* (001) Ruddlesden-Popper TiSr<sub>2</sub>O<sub>4</sub> surface (#139), d<sub>slab</sub> = 6.3 Å: TPSS electron affinity 1.91 eV
* AgY<sub>2</sub>Se (#63): PET-OMat-S (machine-learned potential) volume 24.7 Å³/atom